Simulation summary

At the HSE06+SOC level, electrons in cubic perovskite PbRbF3 (Pm-3m) shows a S at carrier concentration 1e+18 cm⁻³ and T = 600 K of -474 uV/K, a S at carrier concentration 1e+19 cm⁻³ and T = 600 K of -280 uV/K and a S at carrier concentration 1e+20 cm⁻³ and T = 600 K of -114 uV/K.
According to HSE06 hybrid DFT, holes in HoN (Fm-3m) has a S at carrier concentration 1e+18 cm⁻³ and T = 600 K of 600 uV/K, a S at carrier concentration 1e+19 cm⁻³ and T = 600 K of 403 uV/K, a S at carrier concentration 1e+20 cm⁻³ and T = 600 K of 214 uV/K and a S at carrier concentration 1e+21 cm⁻³ and T = 600 K of 79 uV/K.
At the r2SCAN+SOC level, holes in orthorhombic In2Ca2O5 (Ima2) shows a S at carrier concentration 1e+18 cm⁻³ and T = 600 K of 619 uV/K, a S at carrier concentration 1e+19 cm⁻³ and T = 600 K of 421 uV/K, a S at carrier concentration 1e+20 cm⁻³ and T = 600 K of 223 uV/K and a S at carrier concentration 1e+21 cm⁻³ and T = 600 K of 48 uV/K.
According to r2SCAN+SOC, holes in monoclinic AuCuS4 (P2/c) (remark: The undoped crystal's own electrons and holes change the coefficient by 10 μV/K or more up to 10¹⁸ per cm³ at 300 K, up to 10¹⁹ at 600 K and up to 10²⁰ at 900 K, and the second set's often at heavier doping and lower temperature too. Those values, of which some even have their sign reversed, hang on the gap, and on giving electrons and holes the same relaxation time. r2SCAN usually makes a gap too narrow. HSE06 gives these bands a gap of 0.71 eV) has a S at carrier concentration 1e+18 cm⁻³ and T = 600 K of -37 uV/K, a S at carrier concentration 1e+19 cm⁻³ and T = 600 K of 97 uV/K, a S at carrier concentration 1e+20 cm⁻³ and T = 600 K of 207 uV/K and a S at carrier concentration 1e+21 cm⁻³ and T = 600 K of 89 uV/K.
At the HSE06+SOC level, holes in orthorhombic CaKF3 (Pnma) (remark: The holes are so heavy that they may hop rather than move in bands, which the calculation assumes) shows a S at carrier concentration 1e+18 cm⁻³ and T = 600 K of 940 uV/K, a S at carrier concentration 1e+19 cm⁻³ and T = 600 K of 742 uV/K, a S at carrier concentration 1e+20 cm⁻³ and T = 600 K of 544 uV/K and a S at carrier concentration 1e+21 cm⁻³ and T = 600 K of 346 uV/K.
At the r2SCAN+SOC level, electrons in tetragonal Al2ZnSe4 (I-4) shows a S at carrier concentration 1e+18 cm⁻³ and T = 600 K of -397 uV/K, a S at carrier concentration 1e+19 cm⁻³ and T = 600 K of -209 uV/K and a S at carrier concentration 1e+20 cm⁻³ and T = 600 K of -90 uV/K.
At the r2SCAN+SOC level, electrons in YP3O9 (Cc) shows a S at carrier concentration 1e+18 cm⁻³ and T = 600 K of -509 uV/K, a S at carrier concentration 1e+19 cm⁻³ and T = 600 K of -313 uV/K and a S at carrier concentration 1e+20 cm⁻³ and T = 600 K of -135 uV/K.
According to HSE06+SOC, electrons in orthorhombic ZnSrBaP2 (Cmc21) has a S at carrier concentration 1e+18 cm⁻³ and T = 600 K of -493 uV/K, a S at carrier concentration 1e+19 cm⁻³ and T = 600 K of -298 uV/K and a S at carrier concentration 1e+20 cm⁻³ and T = 600 K of -129 uV/K.
According to r2SCAN+SOC, electrons in tetragonal Al2TeO6 (P42/mnm) has a S at carrier concentration 1e+18 cm⁻³ and T = 600 K of -484 uV/K, a S at carrier concentration 1e+19 cm⁻³ and T = 600 K of -290 uV/K and a S at carrier concentration 1e+20 cm⁻³ and T = 600 K of -119 uV/K.
At the HSE06+SOC level, electrons in monoclinic CaBaSiS4 (P21/m) shows a S at carrier concentration 1e+18 cm⁻³ and T = 600 K of -557 uV/K, a S at carrier concentration 1e+19 cm⁻³ and T = 600 K of -360 uV/K, a S at carrier concentration 1e+20 cm⁻³ and T = 600 K of -175 uV/K and a S at carrier concentration 1e+21 cm⁻³ and T = 600 K of -53 uV/K.
According to HSE06+SOC, holes in CdZnS2 (P-4m2) has a S at carrier concentration 1e+18 cm⁻³ and T = 600 K of 651 uV/K, a S at carrier concentration 1e+19 cm⁻³ and T = 600 K of 454 uV/K, a S at carrier concentration 1e+20 cm⁻³ and T = 600 K of 264 uV/K and a S at carrier concentration 1e+21 cm⁻³ and T = 600 K of 120 uV/K.
According to r2SCAN+SOC, electrons in hexagonal SiO2 (P6322) has a S at carrier concentration 1e+18 cm⁻³ and T = 600 K of -511 uV/K, a S at carrier concentration 1e+19 cm⁻³ and T = 600 K of -315 uV/K and a S at carrier concentration 1e+20 cm⁻³ and T = 600 K of -137 uV/K.